First-principles data

PBE0-D3(BJ)//ωB97X-D3(BJ) predicts that the capture of a free electron by vapor-phase C<sub>7</sub>F<sub>8</sub> with dissociation to C<sub>6</sub>F<sub>5</sub>⁻ + CF<sub>3</sub> (parent molecule: octafluorotoluene) (remark: not checked against measurements) has a reaction threshold energy from thermochemistry at 0 K of 1.42 eV.
PBE0-D3(BJ)//ωB97X-D3(BJ) predicts that the gas-phase ion-pair formation e⁻ + GeH2(NH2) → GeH(NH2)⁺ + H⁻ + e⁻ (remark: not checked against measurements) has a reaction threshold energy from thermochemistry at 0 K of 9.77 eV.
PBE0-D3(BJ)//ωB97X-D3(BJ) gives the gas-phase ion-pair formation e⁻ + GaMe(SiMe3) → GaMe⁺ + SiMe3⁻ + e⁻ (remark: not checked against measurements) a reaction threshold energy from thermochemistry at 0 K of 8.29 eV.
ωB97M-V//ωB97X-D3(BJ) gives the gas-phase ion-pair formation e⁻ + MoCl2(NMe2) → MoCl(NMe2)⁺ + Cl⁻ + e⁻ (remark: not checked against measurements) a reaction threshold energy from thermochemistry at 0 K of 7.65 eV.
r2SCAN-D4//ωB97X-D3(BJ) predicts that the gas-phase dissociative electron attachment e⁻ + n-C5H12 → nBu⁻ + CH3 (parent molecule: pentane) (remark: not checked against measurements) has a reaction threshold energy from thermochemistry at 0 K of 3.57 eV.
PBE0-D3(BJ)//ωB97X-D3(BJ) gives the gas-phase dissociative electron attachment e⁻ + EtCHO → CH3CH2CO + H⁻ (parent molecule: propanal) (remark: not checked against measurements) a reaction threshold energy from thermochemistry at 0 K of 3.08 eV.
B2GP-PLYP-D3(BJ)//ωB97X-D3(BJ) predicts that the dissociative (e,2e) reaction of gas-phase GeF<sub>2</sub>(OH)<sub>2</sub> leading to neutral GeF(OH)<sub>2</sub> and the F⁺ ion (remark: not checked against measurements) has a reaction threshold energy from thermochemistry at 0 K of 22.78 eV.
B2GP-PLYP-D3(BJ)//ωB97X-D3(BJ) predicts that the gas-phase ion-pair formation e⁻ + GaMe2(OMe) → GaMe(OMe)⁺ + CH3⁻ + e⁻ (remark: not checked against measurements) has a reaction threshold energy from thermochemistry at 0 K of 9.68 eV.
PBE0-D3(BJ)//ωB97X-D3(BJ) predicts that the gas-phase ion-pair formation e⁻ + YCl2(OMe) → YCl(OMe)⁺ + Cl⁻ + e⁻ (remark: not checked against measurements) has a reaction threshold energy from thermochemistry at 0 K of 7.67 eV.
B2GP-PLYP-D3(BJ)//ωB97X-D3(BJ) gives the gas-phase dissociative ionization e⁻ + ZnH(OSiMe3) → ZnH + OSiMe3⁺ (rearranged) + 2 e⁻ (remark: not checked against measurements) a reaction threshold energy from thermochemistry at 0 K of 10.59 eV.
r2SCAN-D4//ωB97X-D3(BJ) predicts that the gas-phase dissociative ionization e⁻ + Hf(CH2Ph)Cl3 → HfCl3 + CH2Ph⁺ + 2 e⁻ (remark: not checked against measurements) has a reaction threshold energy from thermochemistry at 0 K of 10.15 eV.
CCSD(T)//ωB97X-D3(BJ) predicts that the gas-phase dissociative electron attachment e⁻ + ReO(NMe2) → Re(NMe2)⁻ + O (remark: not checked against measurements; some of this molecule's thresholds have a large triples correction) has a reaction threshold energy from thermochemistry at 0 K of 6.14 eV.
r2SCAN-D4//ωB97X-D3(BJ) gives the gas-phase ion-pair formation e⁻ + HfCl4(NMe3) → HfCl3(NMe3)⁺ + Cl⁻ + e⁻ (remark: not checked against measurements) a reaction threshold energy from thermochemistry at 0 K of 6.86 eV.
PBE0-D3(BJ)//ωB97X-D3(BJ) gives the gas-phase dissociative electron attachment e⁻ + SnCl2(OtBu) → SnCl(OtBu)⁻ + Cl (remark: not checked against measurements) a reaction threshold energy from thermochemistry at 0 K of 0.80 eV.
ωB97M-V//ωB97X-D3(BJ) predicts that the gas-phase electron-impact dissociative ionization e + Ni(CO)<sub>3</sub>(NH<sub>3</sub>) → Ni(CO)<sub>2</sub>(NH<sub>3</sub>)⁺ + CO + 2e (remark: not checked against measurements; far from the other functionals; the double hybrid and the other functionals disagree) has a reaction threshold energy from thermochemistry at 0 K of 7.26 eV.
CCSD(T)//ωB97X-D3(BJ) gives the gas-phase ionizing electron–AcOH collision yielding H + CH<sub>2</sub>C(O)OH⁺ + 2e with the ion in a rearranged structure (parent molecule: acetic acid) a reaction threshold energy from thermochemistry at 0 K of 12.33 eV.
B2GP-PLYP-D3(BJ)//ωB97X-D3(BJ) gives the gas-phase dissociative ionization e⁻ + SiF4(NHMe2) → SiF4 + HNMe2⁺ + 2 e⁻ (remark: not checked against measurements) a reaction threshold energy from thermochemistry at 0 K of 8.68 eV.
CCSD(T)//ωB97X-D3(BJ) gives the gas-phase dissociative electron attachment e⁻ + SnEtCl2 → SnCl2⁻ + C2H5 (remark: not checked against measurements) a reaction threshold energy from thermochemistry at 0 K of -0.73 eV.
PBE0-D3(BJ)//ωB97X-D3(BJ) predicts that dissociative electron attachment to gas-phase CH<sub>3</sub>CHF<sub>2</sub> yielding H⁻ and CHF<sub>2</sub>CH<sub>2</sub> (parent molecule: 1,1-difluoroethane) (remark: not checked against measurements) has a reaction threshold energy from thermochemistry at 0 K of 3.72 eV.
B2GP-PLYP-D3(BJ)//ωB97X-D3(BJ) gives the gas-phase ion-pair formation e⁻ + AlMe(NHtBu) → Al(NHtBu)⁺ + CH3⁻ + e⁻ (remark: not checked against measurements) a reaction threshold energy from thermochemistry at 0 K of 9.45 eV.
ωB97M-V//ωB97X-D3(BJ) predicts that electron-impact ion-pair formation from gas-phase AlCl2(NC4H8) yielding AlCl2⁻ and rearranged NC4H8⁺ (ligand: pyrrolidino) (remark: not checked against measurements) has a reaction threshold energy from thermochemistry at 0 K of 6.77 eV.
B2GP-PLYP-D3(BJ)//ωB97X-D3(BJ) predicts that the dipolar dissociation (DD) channel e⁻ + NbOBr → O⁻ + [NbBr]⁺ + e⁻ (gas phase) (remark: not checked against measurements) has a reaction threshold energy from thermochemistry at 0 K of 13.38 eV.
B2GP-PLYP-D3(BJ)//ωB97X-D3(BJ) gives the gas-phase dissociative electron attachment e⁻ + HCOOMe → CH3OCO⁻ + H (parent molecule: methyl formate) (remark: not checked against measurements) a reaction threshold energy from thermochemistry at 0 K of 2.91 eV.
r2SCAN-D4//ωB97X-D3(BJ) gives the dissociative (e,2e) reaction of gas-phase MoSCl<sub>4</sub> leading to neutral MoSCl<sub>3</sub> and the Cl⁺ ion (remark: not checked against measurements) a reaction threshold energy from thermochemistry at 0 K of 15.44 eV.
ωB97M-V//ωB97X-D3(BJ) gives the gas-phase dissociative electron attachment e⁻ + Zn(CH2SiMe3)Cl → ZnCl⁻ + CH2SiMe3 (remark: not checked against measurements) a reaction threshold energy from thermochemistry at 0 K of 1.10 eV.
CCSD(T)//ωB97X-D3(BJ) predicts that the gas-phase dissociative electron attachment e⁻ + tBuNHNH2 → NHtBu⁻ + NH2 (parent molecule: tert-butylhydrazine) (remark: not checked against measurements) has a reaction threshold energy from thermochemistry at 0 K of 1.86 eV.
r2SCAN-D4//ωB97X-D3(BJ) gives the gas-phase dissociative ionization e⁻ + CuCp(PMe3) → Cu(PMe3)⁺ + Cp + 2 e⁻ (remark: not checked against measurements) a reaction threshold energy from thermochemistry at 0 K of 8.99 eV.
B2GP-PLYP-D3(BJ)//ωB97X-D3(BJ) gives the dissociative (e,2e) reaction of gas-phase In(O)H leading to neutral InH and the O⁺ ion (remark: not checked against measurements) a reaction threshold energy from thermochemistry at 0 K of 17.08 eV.
B2GP-PLYP-D3(BJ)//ωB97X-D3(BJ) predicts that the gas-phase dissociative ionization e⁻ + MoO2MeCl → Mo(O)MeCl⁺ + O + 2 e⁻ (remark: not checked against measurements) has a reaction threshold energy from thermochemistry at 0 K of 14.95 eV.
B2GP-PLYP-D3(BJ)//ωB97X-D3(BJ) gives the gas-phase ion-pair formation e⁻ + In(O)H → InO⁺ (as loosely held pieces) + H⁻ + e⁻ (remark: not checked against measurements) a reaction threshold energy from thermochemistry at 0 K of 10.82 eV.
B2GP-PLYP-D3(BJ)//ωB97X-D3(BJ) predicts that dissociative electron ionisation of isolated C(OH)<sub>2</sub> (products: C(OH), OH⁺, 2 e⁻) (remark: not checked against measurements) has a reaction threshold energy from thermochemistry at 0 K of 17.50 eV.
B2GP-PLYP-D3(BJ)//ωB97X-D3(BJ) gives the dissociative (e,2e) reaction of gas-phase MgClI leading to neutral MgCl and the I⁺ ion (remark: not checked against measurements) a reaction threshold energy from thermochemistry at 0 K of 13.62 eV.